Calculated properties

amorphous InGaZnO4 (cooled at 3 K/ps), O atom (bonded to 1 In and 2 Ga; 2.86 Å from the defect) at an O vacancy holding two H (charge 0; as two H on metals; the missing O was bonded to 1 In, 1 Ga and 1 Zn; nearest metals Zn at 2.1 Å, In at 2.1 Å, Zn at 2.7 Å, Ga at 3.0 Å and Ga at 3.1 Å); r2SCAN meta-GGA (remark: such values missed their lab check; a learned potential made the glass; the sign means little, as η is near 1); ¹⁷O quadrupolar coupling constant C_Q 3.55 MHz; quadrupolar asymmetry parameter η$_{Q}$ 0.95
amorphous In-Ga-Zn oxide (In:Ga:Zn = 3:1:2), O atom (bonded to 1 In, 1 Ga and 1 Zn at 1.92 to 2.05 Å), defect-free, quenched sample 5; HSE06 on r2SCAN geometries (remark: such values missed their lab check; a learned potential made the glass); ¹⁷O quadrupolar coupling constant C_Q 4.55 MHz
a-In–Ga–Zn–O with cation ratio In:Ga:Zn = 2:1:2, O atom (bonded to 2 In, 1 Ga and 1 Zn at 1.87 to 2.26 Å), defect-free, melt-quenched sample 3; r2SCAN meta-GGA (remark: such values missed their lab check; a learned potential made the glass); ¹⁷O quadrupolar coupling constant C_Q 2.98 MHz; quadrupolar asymmetry parameter η$_{Q}$ 0.85
amorphous oxide of In and Zn in the atomic ratio 1:1, O atom (bonded to 3 In and 1 Zn at 2.04 to 2.41 Å), defect-free, melt-quenched sample 4; LAK on r2SCAN geometries (remark: such values missed their lab check; a learned potential made the glass); ¹⁷O quadrupolar coupling constant C_Q -1.35 MHz
a-In–Ga–Zn–O with cation ratio In:Ga:Zn = 2:2:1, O atom (bonded to 1 In, 1 Ga and 1 Zn at 1.82 to 2.09 Å), defect-free, melt-quenched sample 8; LAK on r2SCAN geometries (remark: such values missed their lab check; a learned potential made the glass); ¹⁷O quadrupolar coupling constant C_Q 5.65 MHz
a-In–Ga–Zn–O with cation ratio In:Ga:Zn = 1:2:1, O atom (bonded to 1 In, 1 Ga and 2 Zn at 1.93 to 2.29 Å), defect-free, melt-quenched sample 2; LAK on r2SCAN geometries (remark: such values missed their lab check; a learned potential made the glass; the sign means little, as η is near 1); ¹⁷O quadrupolar coupling constant C_Q -2.10 MHz
amorphous In-Ga-Zn oxide (In:Ga:Zn = 1:1:2), O atom (bonded to 1 Ga and 2 Zn; 3.13 Å from the defect) at interstitial H (charge -1; as a hydroxyl; nearest metals Zn at 2.6 Å, Zn at 2.6 Å, Ga at 2.6 Å, Ga at 2.6 Å and In at 2.9 Å); HSE06 on r2SCAN geometries (remark: such values missed their lab check; a learned potential made the glass; metals trap two of the electrons, and in HSE06 such forms are almost never as stable as charge +1; includes a lasting rearrangement of the glass); ¹⁷O quadrupolar coupling constant C_Q 5.14 MHz
a-In–Ga–Zn–O with cation ratio In:Ga:Zn = 2:1:1, O atom (bonded to 1 In, 2 Ga and 1 Zn at 1.88 to 2.56 Å), defect-free, melt-quenched sample 4; HSE06 on r2SCAN geometries (remark: such values missed their lab check; a learned potential made the glass); ¹⁷O quadrupolar coupling constant C_Q -2.86 MHz
a-In–Ga–Zn–O with cation ratio In:Ga:Zn = 2:3:1, O atom (bonded to 2 In, 1 Ga and 1 Zn at 1.97 to 2.22 Å), defect-free, melt-quenched sample 2; LAK on r2SCAN geometries (remark: such values missed their lab check; a learned potential made the glass); ¹⁷O quadrupolar coupling constant C_Q -1.70 MHz
amorphous In-Zn oxide (In:Zn = 1:3), O atom (bonded to 1 In and 3 Zn at 1.98 to 2.27 Å), defect-free, quenched sample 4; LAK on r2SCAN geometries (remark: such values missed their lab check; a learned potential made the glass); ¹⁷O quadrupolar coupling constant C_Q 1.92 MHz
amorphous form of Ga$_{2}$O$_{3}$, O atom (bonded to 3 Ga; 2.55 Å from the defect) at an O vacancy holding one H (charge -1; as H on metal; the missing O was bonded to 3 Ga; nearest metals Ga at 1.8 Å, Ga at 1.9 Å, Ga at 2.4 Å, Ga at 3.3 Å and Ga at 3.6 Å); LAK on r2SCAN geometries (remark: such values missed their lab check; a learned potential made the glass; metals trap two of the electrons, and in HSE06 such forms are almost never as stable as charge +1); ¹⁷O quadrupolar coupling constant C_Q 4.08 MHz
amorphous Ga-Zn oxide (Ga:Zn = 1:5), O atom (bonded to 1 Ga and 3 Zn; 3.37 Å from the defect) at interstitial H (charge +1; as a hydroxyl; nearest metals Zn at 2.3 Å, Zn at 2.4 Å, Zn at 2.5 Å, Zn at 2.7 Å and Zn at 2.7 Å); LAK on r2SCAN geometries (remark: such values missed their lab check; a learned potential made the glass; includes a lasting rearrangement of the glass); ¹⁷O quadrupolar coupling constant C_Q -3.04 MHz
amorphous oxide of Ga and Zn in the atomic ratio 5:1, O atom (bonded to 2 Ga and 2 Zn at 1.91 to 2.06 Å), defect-free, melt-quenched sample 2; LAK on r2SCAN geometries (remark: such values missed their lab check; a learned potential made the glass); ¹⁷O quadrupolar coupling constant C_Q 2.99 MHz
amorphous In-Ga oxide (In:Ga = 2:1), O atom (bonded to 4 In at 2.08 to 2.28 Å), defect-free, quenched sample 1; r2SCAN meta-GGA (remark: such values missed their lab check; a learned potential made the glass); ¹⁷O quadrupolar coupling constant C_Q -2.38 MHz; quadrupolar asymmetry parameter η$_{Q}$ 0.46
a-In–Ga–Zn–O with cation ratio In:Ga:Zn = 3:1:1, O atom (bonded to 1 In and 2 Ga; 2.70 Å from the defect) at an O vacancy holding one H (charge -1; as H on metal; the missing O was bonded to 2 In and 1 Zn; nearest metals Ga at 1.1 Å, Zn at 1.8 Å, Zn at 2.0 Å, In at 3.3 Å and Zn at 3.4 Å); r2SCAN meta-GGA (remark: such values missed their lab check; a learned potential made the glass; it may ionize in a larger cell; metals trap two of the electrons, and in HSE06 such forms are almost never as stable as charge +1); ¹⁷O quadrupolar coupling constant C_Q 5.94 MHz; quadrupolar asymmetry parameter η$_{Q}$ 0.31
a-In–Ga–Zn–O with cation ratio In:Ga:Zn = 4:1:1, O atom (neighbours In at 2.06 Å (which has 5 O), In at 2.12 Å (5 O), In at 2.14 Å (5 O); 2.24 Å from the defect) at an O vacancy (charge +2; the missing O was bonded to 4 In; nearest metals In at 2.3 Å, In at 2.3 Å, In at 2.5 Å, In at 2.6 Å and Ga at 3.7 Å); r2SCAN meta-GGA (remark: such values missed their lab check; a learned potential made the glass); ¹⁷O quadrupolar coupling constant C_Q 5.65 MHz; quadrupolar asymmetry parameter η$_{Q}$ 0.03
amorphous In-Ga oxide (In:Ga = 1:1), O atom (bonded to 2 In and 1 Ga; 2.80 Å from the defect) at an O vacancy (charge 0; the missing O was bonded to 3 Ga; nearest metals Ga at 1.5 Å, Ga at 1.7 Å, Ga at 2.5 Å, In at 3.0 Å and Ga at 3.3 Å); HSE06 on r2SCAN geometries (remark: such values missed their lab check; a learned potential made the glass; the sign means little, as η is near 1); ¹⁷O quadrupolar coupling constant C_Q 4.23 MHz
a-In–Ga–Zn–O with cation ratio In:Ga:Zn = 1:1:4, O atom (bonded to 1 In, 1 Ga and 1 Zn; 2.91 Å from the defect) at interstitial H (charge -1; as H on metal; nearest metals Ga at 1.5 Å, Ga at 2.3 Å, Zn at 2.5 Å, Zn at 3.0 Å and Ga at 3.1 Å); LAK on r2SCAN geometries (remark: such values missed their lab check; a learned potential made the glass; usually not the lowest form at this charge); ¹⁷O quadrupolar coupling constant C_Q 5.42 MHz